Compound & Symmetry & System & Theory & Remark & Result \\
\hline
monoclinic Hf3Zr2CrN6 & No. 10 & +2% uniaxial strain along [100] & DFT (r2SCAN) & - & density of states within about 0.4 eV of the Fermi energy 0.314 states/eV per atom; electron spin polarization in an energy window around EF -0.72 %; maximum local spin moment 2.467 μB \\
Ca2SnO4 & Pbam & +1.5% biaxial strain in the (001) plane & HSE06+BSE & - & n at 589 nm including e–h interaction 2.025 \\
CrIr3 & Cmcm & - & DFT (r2SCAN) & doubtful: a missing or small moment may come from starting with too little spin, or none & density of states within about 0.4 eV of the Fermi energy 0.846 states/eV per atom \\
rhombohedral ordered Sn0.5Ge0.5S & No. 166 & - & DFT-PBEsol & - & formation energy per atom -0.4 eV/atom \\
orthorhombic Au6Cu5 & No. 71 & - & DFT (r2SCAN) & - & atomic volume 15 Å³/atom \\
monoclinic MgCdAgInS4 & No. 8 & +5.4% shear strain between [001] and [010] & DFT-PBEsol & - & median of the energy distribution of optical transitions 5.140 eV; strain-induced change in total energy 3.444 meV atom⁻¹; shear stress 0.859 GPa \\
trigonal Ti2Co4Al3 & No. 164 & - & r2SCAN+rVV10 & - & formation energy per atom -0.5 eV/atom \\
NbPtSe2Te2 & P-3m1 & - & vdW-DF-cx & - & density of states within about 0.2 eV of the Fermi energy 0.432 states/eV per atom \\
tetragonal V8Zn & No. 139 & - & BEEF-vdW & doubtful: the average over energy may be far from the value at the Fermi level itself, and can even change the other way & density of states within about 0.2 eV of the Fermi energy 1.277 states/eV per atom \\
orthorhombic CdHgSeTe & No. 25 & +2% biaxial strain in the (010) plane & DFT-PBEsol & - & strain-induced change in total energy 5.191 meV atom⁻¹; average in-plane normal stress (+ tensile, − compressive) 1.389 GPa \\
rhombohedral In3GaBSb5 & No. 160 & - & PET-OMat-S (machine-learned potential) & - & G_Hill 19.25 GPa; VRH Young's modulus 50.25 GPa; elastic stiffness coefficient c11 65.61 GPa; elastic stiffness coefficient c12 31.63 GPa; elastic stiffness coefficient c13 26.08 GPa; elastic stiffness coefficient c33 89.33 GPa \\
C6H8Cl2N2Ni & P2/c & - & B3LYP & - & theoretical energy gap 3.7 eV \\